formula & space group & theory & remark & calculated binding energy of the exciton associated with the optical gap [eV] \\
\hline
ScLaSe$_{3}$ & Pnma, orthorhombic & the Wannier-Mott model (on r²SCAN's masses and permittivity) & by the Wannier-Mott model & 0.05 \\